AlCl3* + CuI* → AlCl3I* + Cu* reaction on η2-phase CuAl(001) (Al/Cu-terminated, b < c < a)
functional: rev-vdW-DF2
remark: the barrier may be too low, as DFT didn't follow the whole path
stretched Cu-I bond length in the TS geometry (bond breaking): 4.53 angstrom
Al–I distance in the transition state, forming bond: 3.37 angstrom
imaginary frequency of the transition state (magnitude, rigid slab): 66 cm^-1
q_ads(TS), net Bader charge: -1.85 e
ZPE correction to Ea,fwd: -0.01 eV